{"compound": "TiCoNi6", "space_group": "P4/mmm", "system": "Mn substituting for Ni (site 2 of 2), 1 in 24", "method": "DFT-PBEsol", "D(E) averaged from about 0.4 eV below to about 0.4 eV above E_F [states/eV per atom]": 1.079, "spin polarization near the Fermi level [%]": -49.10, "total spin moment per cell [Bohr magnetons]": 16.95, "maximum site-projected spin moment [Bohr magnetons]": 2.632}
{"compound": "monoclinic V₅Pd₇", "space_group": "#12", "system": "(100) surface, 12.2 Å film", "method": "TM", "remark": "doubtful: it includes the strain energy of another functional's geometry", "γ_surf [J/m²]": 2.65}
{"compound": "VCo6Ge6", "space_group": "P6/mmm", "system": "(10-11) surface, 3.7 Å film", "method": "PET-OMat-S (machine-learned potential)", "γ_surf [J/m²]": 1.33}
{"compound": "trigonal Pd₂InS₃", "space_group": "#164", "system": "lead atom occupying an indium lattice site (Pb_In), 1 in 6", "method": "DFT-PBEsol", "ΔE_sub [eV]": 0.40}
{"compound": "cubic V₃Al₂C", "space_group": "#213", "system": "nitrogen atom occupying a carbon lattice site (N_C), 1 in 4", "method": "DFT-HSE06", "D(E) averaged from about 0.4 eV below to about 0.4 eV above E_F [states/eV per atom]": 0.359}
{"compound": "monoclinic Sc₂BiSbSe₆", "space_group": "#8", "method": "r2SCAN+D3(BJ)", "mean interatomic distance between bismuth and its 6 nearest neighbouring atoms [Å]": 2.941, "mean interatomic distance between antimony and its 6 nearest neighbouring atoms [Å]": 2.915}
{"compound": "CdHg2STe2", "space_group": "Imm2", "system": "Sb substituting for Hg (next to 4 Te), 1 in 10", "method": "r2SCAN+SOC", "remark": "doubtful: it includes the strain energy of another functional's geometry", "ΔE_sub [eV]": 1.86}
{"compound": "BaSr3Cu2", "space_group": "C2/m", "method": "DFT-r2SCAN", "shortest interatomic distance d_min [Å]": 2.464}
{"compound": "PtSSe", "space_group": "P-3m1", "system": "neutral Se vacancy, 24-atom cell", "method": "rev-vdW-DF2", "D(E) averaged from about 0.4 eV below to about 0.4 eV above E_F [states/eV per atom]": 0.282}
{"compound": "orthorhombic Sc₄In₃N₇", "space_group": "#44", "system": "tin atom occupying an indium lattice site (Sn_In) (site 3 of 3), 1 in 6", "method": "DFT-PBEsol", "ΔE_sub [eV]": 0.52}
{"compound": "tetragonal SrCo₄Ge₆", "space_group": "#121", "method": "DFT-PBEsol", "ΔE_f [eV atom⁻¹]": -0.38}
{"compound": "monoclinic AgBS₂", "space_group": "#15", "system": "(001) surface, 6.9 Å film", "method": "DFT-HSE06", "γ_surf [J/m²]": 0.25}